First-principles data

DFT (r2SCAN) predicts that WAgGa₂ (P4/mmm) has a volume of 16 Å³ per atom.
DFT-LDA predicts that IrPtNiSi3 (R3m) (remark: doubtful: it includes the strain energy of another functional's geometry) has a formation energy of -0.4 eV per atom.
DFT (PBEsol) predicts that Li₃MoO₃F₃ (R3) ((0001) plane strained biaxially by +2%) has an energy relative to the unstrained cell of 3.383 meV/atom and a mean in-plane stress, positive in tension of 2.566 GPa.
optPBE-vdW predicts that Ag2B (P63/mmc) has a formation energy of 0.8 eV per atom.
r2SCAN+rVV10 gives ordered TiSSe₀.₅Te₀.₅ (P3m1) (lattice fixed to that of Zr₂S₂SeTe) a mean distance to the nearest neighbour of 2.578 Å and a mean distance from the Ti site to its 6 nearest neighbours of 2.601 Å.
SevenNet-0 (machine-learned potential) predicts that CaGd₂InS (P4/mmm) (remark: not the ground state) has an elastic constant C44 of 10.01 GPa, a Poisson's ratio (Hill average) of 0.352, a longitudinal speed of sound in a polycrystal of 4.065 km/s, a transverse speed of sound in a polycrystal of 1.942 km/s and an elastic Debye temperature of 210.4 K.
BEEF-vdW gives ordered Ba₀.₅Sr₀.₅NiSi (Imma) a formation energy of -0.5 eV per atom.
OFR2 gives Mn₃FeRh₂ (P4/mmm) a volume of 13 Å³ per atom.